Simulation summary

Q: What does HISS+SOC give for a trigonal CaGeSeO$_6$(11-20) slab (space group P312) (d$_{slab}$ = 4.9 Å)?
A: The electron affinity is 2.78 eV.